Task: estimate the r²SCAN+rVV10 result for CaTiO₃ perovskite (Pm phase, (001) thin film with -1% in-plane biaxial strain) (remark: not checked against measurements).
Answer: mean bond length of Ca 2.448 Å, shortest bond of Ca 2.303 Å, effective coordination number of Ca 7.6, largest displacement of Ca from its ideal site 0.26 Å, mean bond length of Ti 1.945 Å and shortest bond of Ti 1.919 Å

Q: What does r²SCAN+rVV10 give for CaZrO₃ perovskite ((001) film, +2% epitaxial strain, P21/m structure) (remark: not checked against measurements)?
A: The mean bond length of Ca is 2.465 Å, the shortest bond of Ca is 2.343 Å, the effective coordination number of Ca is 6.2, the largest displacement of Ca from its ideal site is 0.31 Å, the mean bond length of Zr is 2.111 Å and the shortest bond of Zr is 2.077 Å.

Q: What does r²SCAN+rVV10 give for layered perovskite Sr₂TiO₄ (Ruddlesden-Popper type) with Ca occupying 4 of the Sr sites in every 4 formula units (stress-free P-421m cell, most stable atomic arrangement found) (remark: not checked against measurements)?
A: The mean bond length of Ca is 2.461 Å, the shortest bond of Ca is 2.236 Å, the effective coordination number of Ca is 6.9, the largest displacement of Ca from its ideal site is 0.16 Å, the mean bond length of Sr is 2.648 Å and the shortest bond of Sr is 2.468 Å.